formula	space group	system	functional	remark	result	experiment
MnFeSi8	Cmmm	-	PBEsol+DMFT	-	largest lasting moment of a d shell in the paramagnet 0.647 μB; largest instantaneous moment of a d shell 1.848 μB; mass enhancement of the quasiparticles 1.484	-
Mg1 Pt2 Si2	C2/m	-	SOGGA11	-	density of states within about 0.2 eV of the Fermi level 0.283 states/eV per atom	-
CuGa2AsS2	I-4m2	+2% uniaxial strain along [100]	PBEsol+D3(BJ)	-	volume 19.6 Å³ per atom	-
Ir2 Ni1 Pt1	I4̄m2	+0.75% biaxial strain parallel to (001)	AM05	-	volume 13.4 Å³ per atom	-
Bi2 O3	R3̄c	-	HSE06	-	calculated band gap 3.26 eV	Bi2 O3 (phase not stated): band gap 2.8 eV (n-type)
TaNi2	Immm	-	r²SCAN	-	density 12.77 g/cm³; mean distance to the nearest neighbour 2.579 Å; lattice constant a 3.147 Å; lattice constant b 3.148 Å; lattice constant c 7.829 Å; mean distance from the Ta site to its 12 nearest neighbours 2.679 Å	-
Cs2KRbCa4Sb4	I4mm	-	PBEsol	without LO-TO splitting	highest zone-center phonon frequency 222 cm⁻¹	-
Sr4PtAu	P-1	-	PBEsol	-	lattice constant a 4.392 Å; lattice constant b 7.650 Å; lattice constant c 8.229 Å; density 5.268 g/cm³; mean distance to the nearest neighbour 2.976 Å; mean distance from Au to its 6 nearest neighbours 3.071 Å	-
LuNbO4	P21/c	-	r²SCAN	-	volume 12.7 Å³ per atom	-
Fe2 O1 S3 Zn2	C222	-	PBEsol	-	density 4.698 g/cm³; mean distance to the nearest neighbour 2.120 Å; lattice constant a 4.953 Å; lattice constant b 4.987 Å; lattice constant c 10.15 Å; mean distance from the S site to its 4 nearest neighbours 2.224 Å	-
Ge7 Pb2 Si3	P3m1	-	vdW-DF3-opt2	-	density of states within about 0.4 eV of the Fermi level 0.194 states/eV per atom	-
Al1 Na1 S2	I4̄m2	-	HSE06	-	calculated smallest direct gap 4.041 eV	-